Crystal	Symmetry	Case	Functional	Result	measured
orthorhombic BeAl2SeS3	#62	-	r2SCANh	atomic volume 20 Å3/atom	-
AlPO4	Cmcm	-	r²SCAN	shear elastic modulus 103 GPa; elastic modulus 247 GPa	AlPO4 (berlinite, P3121): shear modulus = 33 GPa (298 K, isotropic average, constant electric field)
rhombohedral indium tin telluride (InSnTe)	#166	-	r2SCAN+rVV10	atomic volume 36 Å3/atom	-
monoclinic Cr2SeCl8	#12	double counting: following, kelvin: 600	PBEsol+DMFT at 600 K	smaller of the magnetic-ion shares of the valence and conduction band edge states in DMFT, taken as 0 when no gap exists or a wide band sets it 50 %; average long-lived magnetic moment of the Cr atoms from DMFT 3.0 μ_B	-